formula  space group  case  theory  remark  result
BaSnF6  Fm-3m, #225  (001) face, d_slab = 9.1 Å  DFT-HSE06  -  IP 10.60 eV
In2Sb2SeS  Pm, #6  -  OFR2  doubtful: it includes the strain energy of another functional's geometry  enthalpy of mixing ΔH_mix from the Pm end members InSbSe and InSbS -0.533 meV atom⁻¹
Ag3TaSSe3  R3m  neutral Ag vacancy, 32-atom cell  DFT (LDA)  -  computed largest spacing between adjacent energy levels near the Fermi level 1.435 eV; computed ε(lowest unoccupied) − ε(highest occupied) 0.000 eV
HgZnSe2  Pna21  -  DFT-PBEsol  -  frequency of the lowest Γ-point optical mode (negative values denote imaginary frequencies) 26.32 cm-1
Ba2ZnO3  C2/c, #15  Bi substituting for Zn, 1-in-4 replacement  r2SCAN+rVV10  -  total spin magnetic moment of the cell 1 μ_B; largest atomic spin magnetic moment 0.119 μ_B
Sc2BiSbTe6  Pm, #6  nanosheet, 2-layer  HSE06+D3  -  cleavage energy Ecl 0.41 J m⁻²
HC2N3  Cmc21  neutral H vacancy, 48-atom cell  DSH  doubtful  computed largest spacing between adjacent energy levels near the Fermi level 3.549 eV
Ag7CuAu  Cm, #8  -  PET-OMat-S (machine-learned potential)  -  enthalpy of formation 0.00 eV/atom
δ-Pd2Al3  P-3m1, #164  -  optB86b-vdW  -  electronic density of states near the Fermi level (within about 0.4 eV) 0.245 states/eV per atom
SnGe3Te4  Cmc2_1, #36  -  r2SCAN+rVV10  doubtful: it includes the strain energy of another functional's geometry  enthalpy of mixing ΔH_mix from the Pnma end members SnTe and GeTe 20.15 meV atom⁻¹
FeCo2  P-3m1, #164  (11-20) face, d_slab = 7.9 Å  PBEsol+DMFT  -  largest paramagnetic-state d-shell local moment at long times 2.623 μ_B; largest instantaneous d-shell moment m_inst 2.815 μ_B
Hg2ZnTe3  I-4m2  Bi substituting for Te (next to 4 Hg), 1 in 15  r2SCAN+D4+SOC  doubtful: it includes the strain energy of another functional's geometry  substitutional energy 1.28 eV
Pt12AgZn3  P4/mmm, #123  neutral Zn on the Pt site (site 2 of 5), supercell of 32 atoms  DFT-r2SCAN  -  electronic density of states near the Fermi level (within about 0.4 eV) 0.713 states/eV per atom
Pt4Cu3Al  C2/m, #12  Co substituting for Pt, 1-in-16 replacement  MACE-MPA-0 (machine-learned potential)  -  substitutional energy 1.05 eV
K2NaCrF6  Fm-3m  (110) surface, 8.8 Å film  DFT-PBEsol  -  γ_surf 0.47 J m⁻²
LaAu2AgAl2  P-3m1  (11-20) surface, 11.0 Å film  DFT-HSE06  -  electron work function 3.99 eV
Sc4BiAsSe2  P2/m, #10  neutral Se monovacancy (site 2 of 2), 32-atom cell, chemical potentials of the pure elements  DFT-r2SCAN  -  ΔEf 4.39 eV
Na2IrF6  P-31m  neutral Ir interstitial, 27-atom cell, from the pure elements  r2SCAN+D3(BJ)-ATM  -  ΔEf 2.82 eV
SrSnS2  P2_1/m, #11  -  DFT-PBEsol  -  polycrystalline shear wave velocity 2.357 km/s; Debye temperature ΘD from the average sound velocity 265.1 K
Au3Ag3Ga  P6_3/m, #176  (0001) face, d_slab = 11.8 Å  DFT-PBEsol  -  electron work function 4.96 eV
hexagonal La2O3  P-3m1  Si substituting for O (6-fold site), 5.56% Si  PBEsol+SOC  -  total spin magnetic moment of the cell 1.995 μ_B; largest atomic spin magnetic moment 0.449 μ_B; highest atom-resolved orbital moment mL in absolute value 0.019 μ_B
ZrNbSn  I4/mmm, #139  (100) face, d_slab = 8.0 Å  DFT-PBEsol  -  electronic density of states near the Fermi level (within about 0.2 eV) 1.272 states/eV per atom
Ta4V5WC5  P3m1, #156  -  DFT (LDA)  -  electronic density of states near the Fermi level (within about 0.4 eV) 0.480 states/eV per atom
V6SiC3  P2_1/m, #11  neutral vanadium on the Si site, 40-atom cell, chemical potentials of the pure elements  DFT-r2SCAN  -  ΔEf 2.28 eV
HgIn2PbI2Cl2  Cm, #8  -  DFT-PBEsol  -  volume per atom 31.9 A^3/atom
Nb2W5  R-3m, #166  -  MGGAC  -  electronic density of states near the Fermi level (within about 0.2 eV) 0.389 states/eV per atom
Hf5SSe9  Cm, #8  -  r2SCAN+D3(BJ)  -  enthalpy of formation -1.60 eV/atom
ScAgZn2  F-43m  (110) surface, 9.0 Å film  DFT-r2SCAN  -  electronic density of states near the Fermi level (within about 0.2 eV) 0.464 states/eV per atom
Cs2CaCd2O4  C2/m, #12  -  DFT-HSE06  -  computed largest spacing between adjacent energy levels near the Fermi level 2.747 eV; computed ε(lowest unoccupied) − ε(highest occupied) 2.747 eV
Tl2Sn2S3  C2/c, #15  In substituting for Sn, 1-in-8 replacement  DFT (LDA)  -  computed ε(lowest unoccupied) − ε(highest occupied) 0.045 eV
ZrGe  Cmcm  -  DFT-PBEsol  -  electronic density of states near the Fermi level (within about 0.2 eV) 0.323 states/eV per atom; average electron speed at the Fermi level 4.084 10⁵ m/s
Sc5BiTe4  Immm, #71  (010) face, d_slab = 11.7 Å  DFT (LDA)  -  electronic density of states near the Fermi level (within about 0.2 eV) 0.742 states/eV per atom